Ag₃Cl₄Li (space group I4̄2m)
functional: MACE-MPA-0+D3(BJ) (machine-learned potential)
elastic constant C44: 1.73 GPa
Poisson's ratio (Hill average): 0.480
longitudinal speed of sound in a polycrystal: 2.928 km/s
transverse speed of sound in a polycrystal: 0.568 km/s
elastic Debye temperature: 66.19 K

WRh3 (space group I4/mmm)
functional: MACE-MPA-0 (machine-learned potential)
elastic constant C44: 198.0 GPa
Poisson's ratio (Hill average): 0.277
longitudinal speed of sound in a polycrystal: 6.124 km/s
transverse speed of sound in a polycrystal: 3.401 km/s
elastic Debye temperature: 461.8 K

Al₄Co₃ (space group R3m)
functional: MEAM (force field)
remark: doubtful: it relaxed to a cell whose proportions differ from the given one's by over 8%
elastic constant C44: 64.69 GPa
Poisson's ratio (Hill average): 0.327
longitudinal speed of sound in a polycrystal: 6.295 km/s
transverse speed of sound in a polycrystal: 3.191 km/s
elastic Debye temperature: 446.1 K

RhCo5Ni (space group R3m)
functional: PET-OMat-S (machine-learned potential)
elastic constant C44: 87.52 GPa
Poisson's ratio (Hill average): 0.214
longitudinal speed of sound in a polycrystal: 5.486 km/s
transverse speed of sound in a polycrystal: 3.310 km/s
elastic Debye temperature: 483.6 K

Ag₃Al₃Cu₂ (space group R3m)
functional: PET-MAD-S 1.6 (machine-learned potential)
elastic constant C44: 38.68 GPa
Poisson's ratio (Hill average): 0.318
longitudinal speed of sound in a polycrystal: 4.606 km/s
transverse speed of sound in a polycrystal: 2.378 km/s
elastic Debye temperature: 318.8 K

NiSi₂Sr (space group R3̄m)
functional: MACE-MPA-0 (machine-learned potential)
elastic constant C44: 49.07 GPa
Poisson's ratio (Hill average): 0.241
longitudinal speed of sound in a polycrystal: 5.895 km/s
transverse speed of sound in a polycrystal: 3.445 km/s
elastic Debye temperature: 425.4 K

Ag2TeI6 (space group R-3)
functional: PET-OMat-S+D3(BJ) (machine-learned potential)
elastic constant C44: 7.06 GPa
Poisson's ratio (Hill average): 0.306

AuBi₂Te (space group R3̄m)
functional: PET-OMat-S (machine-learned potential)
elastic constant C44: 35.17 GPa
Poisson's ratio (Hill average): 0.366
longitudinal speed of sound in a polycrystal: 2.704 km/s
transverse speed of sound in a polycrystal: 1.245 km/s
elastic Debye temperature: 134.5 K

Ba4SrCa2 (space group R-3m)
functional: PET-MAD-S 1.6 (machine-learned potential)
elastic constant C44: 4.41 GPa
Poisson's ratio (Hill average): 0.304

Mg₅Ni (space group P4/mmm)
functional: EAM (force field)
remark: doubtful: it relaxed to a cell whose proportions differ from the given one's by over 8%
elastic constant C44: 28.17 GPa
Poisson's ratio (Hill average): 0.311
longitudinal speed of sound in a polycrystal: 5.473 km/s
transverse speed of sound in a polycrystal: 2.868 km/s
elastic Debye temperature: 347.5 K

Rh4Ni (space group I4/m)
functional: SevenNet-l3i5 (machine-learned potential)
elastic constant C44: 141.7 GPa
Poisson's ratio (Hill average): 0.337
longitudinal speed of sound in a polycrystal: 5.843 km/s
transverse speed of sound in a polycrystal: 2.898 km/s
elastic Debye temperature: 404.5 K

MnNi₂W (space group I4/mmm)
functional: PET-OMat-S (machine-learned potential)
elastic constant C44: 144.0 GPa
Poisson's ratio (Hill average): 0.271
longitudinal speed of sound in a polycrystal: 5.203 km/s
transverse speed of sound in a polycrystal: 2.914 km/s
elastic Debye temperature: 420.1 K

As₂BaIrRu (space group I4̄m2)
functional: PET-MAD-S 1.6 (machine-learned potential)
elastic constant C44: 29.30 GPa
Poisson's ratio (Hill average): 0.266
longitudinal speed of sound in a polycrystal: 3.926 km/s
transverse speed of sound in a polycrystal: 2.217 km/s
elastic Debye temperature: 264.0 K

Hf₂Sc₂Zr (space group R3̄m)
functional: MACE-MPA-0 (machine-learned potential)
elastic constant C44: 27.41 GPa
Poisson's ratio (Hill average): 0.265
longitudinal speed of sound in a polycrystal: 3.704 km/s
transverse speed of sound in a polycrystal: 2.095 km/s
elastic Debye temperature: 243.1 K

Ca3PdGa3Ge2 (space group P-62m)
functional: MACE-MPA-0 (machine-learned potential)
elastic constant C44: 42.76 GPa
Poisson's ratio (Hill average): 0.258
longitudinal speed of sound in a polycrystal: 4.298 km/s
transverse speed of sound in a polycrystal: 2.456 km/s
elastic Debye temperature: 294.7 K

Pt₄Rh (space group R3̄m)
functional: PET-OMAD-S (machine-learned potential)
elastic constant C44: 54.39 GPa
Poisson's ratio (Hill average): 0.380
longitudinal speed of sound in a polycrystal: 4.260 km/s
transverse speed of sound in a polycrystal: 1.875 km/s
elastic Debye temperature: 257.2 K